## anatase (titanium dioxide), point defect N_O, net spin moment: 0 μB for charge +5, 1 μB for charge +4
HSE06 results
remark: it has rearranged away from the named sites; one charge is never the lowest (negative U); such energies were too low in their lab check
Franck-Condon photoionization energy for electron release from charge +4: 2.92 eV

## β-silicon nitride, nearest-neighbor P_Si–O_i pair, total magnetization (μB): 1 for q = -2, 0 for q = -3, metastable minimum for q = -3
HISS results
remark: one charge is never the lowest (negative U); such values missed their lab check
Franck-Condon photoionization energy for electron release from charge -3: 3.33 eV
Eem^vert (h⁺ capture, initial q = -3): 3.30 eV

## Si (silicon), nearest-neighbor N_i–O_i pair, net spin moment: 0 μB for charge +1, 1 μB for charge 0
r2SCAN results
remark: one charge is never the lowest (negative U); such energies were too low in their lab check
Franck-Condon photoionization energy for electron release from charge 0: 0.71 eV
Eem^vert (h⁺ capture, initial q = 0): 0.06 eV

## beta-Ga2O3 in C2/m, N on O's site next to a vacancy of Ga, on the Ga site with 4 O neighbours at a mean 1.84 Å and the O site with 3 Ga neighbours at a mean 1.87 Å, net spin 0 μB at charge +2 and 1 μB at charge +1
HSE06 results
remark: one charge is never the lowest (negative U); the same atoms are lower as another defect; it has rearranged away from the named sites; such energies were too low in their lab check
Franck-Condon photoionization energy for electron release from charge +1: 3.23 eV